Simulation summary

According to GGA-PBEsol, SnVGe (P3112) has a density of 8.040 g/cm³, a mean distance to the nearest neighbour of 2.704 Å, a lattice constant a of 5.008 Å, a lattice constant c of 6.910 Å and a mean distance from the Sn site to its 10 nearest neighbours of 2.829 Å.
At the r²SCAN level, AuNiBa6 (P-31c) shows a density of 4.392 g/cm³, a mean distance to the nearest neighbour of 3.139 Å, a lattice constant a of 7.894 Å, a lattice constant c of 15.12 Å and a mean distance from the Au site to its 6 nearest neighbours of 3.290 Å.
According to r²SCAN, PdV5 (P4/mmm) has a density of 7.375 g/cm³, a mean distance to the nearest neighbour of 2.563 Å, a lattice constant a of 3.001 Å, a lattice constant c of 9.031 Å and a mean distance from the V site to its 14 nearest neighbours of 2.764 Å.
According to HSE06, Ba2SbTaO6 (C2/m) has a density of 7.341 g/cm³, a mean distance to the nearest neighbour of 2.166 Å, a lattice constant a of 10.36 Å, a lattice constant b of 5.980 Å, a lattice constant c of 6.029 Å and a β of the conventional cell of 125.4 °.
According to r2SCAN+D3(BJ), TlGaSSe (P63mc) has a density of 6.231 g/cm³, a mean distance to the nearest neighbour of 2.516 Å, a lattice constant a of 3.818 Å and a mean distance from the Tl site to its 4 nearest neighbours of 2.650 Å.
According to r²SCAN, ScPt2Pb (Cmcm) has a density of 13.58 g/cm³, a mean distance to the nearest neighbour of 2.808 Å, a lattice constant a of 3.379 Å, a lattice constant b of 13.34 Å, a lattice constant c of 6.969 Å and a mean distance from the Pb site to its 9 nearest neighbours of 3.083 Å.
At the r²SCAN level, RbCd4P2Bi (R-3m) shows a density of 5.925 g/cm³, a mean distance to the nearest neighbour of 2.764 Å, a lattice constant a of 4.500 Å, a lattice constant c of 38.65 Å and a mean distance from the Bi site to its 6 nearest neighbours of 2.977 Å.
At the GGA-PBEsol level, Mn3C4 (Immm) shows a density of 6.673 g/cm³, a mean distance to the nearest neighbour of 1.731 Å, a lattice constant a of 2.528 Å, a lattice constant b of 3.641 Å, a lattice constant c of 11.51 Å and a mean distance from the C site to its first shell of neighbours of 1.490 Å.